crystal; space group; case; method; result
calcium zinc silicide CaZnSi; P6_3/mmc; neutral Si monovacancy, 24-atom supercell, referenced to the pure elements; PET-OMAD-S (machine-learned potential); ΔEf 1.97 eV
scandium vanadium oxide ScVO4; P2/c; -; r²SCAN+rVV10; hole conductivity effective mass (directional harmonic mean) 1.421 m_0